Simulation summary

- trigonal CsScMnCl6 (P312): r2SCAN (remark: without LO-TO splitting) highest zone-center phonon 319 cm-1
- tetragonal BeCdGe2P4 (I-4): PET-OMAD-S (machine-learned potential) (remark: without LO-TO splitting) highest zone-center phonon 540 cm-1
- half-Heusler TiPdSn (F-43m): PBEsol (remark: without LO-TO splitting) highest zone-center phonon 222 cm-1
- tetragonal ordered Hg0.25Mg0.75O (P-4m2): HSE06 (remark: without LO-TO splitting) highest zone-center phonon 631 cm-1
- tetragonal Cs2TeCl2Br4 (I4/mmm): PBEsol (remark: without LO-TO splitting) highest zone-center phonon 249 cm-1
- rhombohedral ordered In0.6Al0.4As0.4Sb0.6 (R3m): r2SCAN (remark: without LO-TO splitting) highest zone-center phonon 342 cm-1
- ScSF (Pnma): r2SCAN (remark: without LO-TO splitting) highest zone-center phonon 401 cm-1
- Al2GaB2P5 (Cm), +3% uniaxial strain along [010]: PBEsol (remark: without LO-TO splitting) highest zone-center phonon 687 cm-1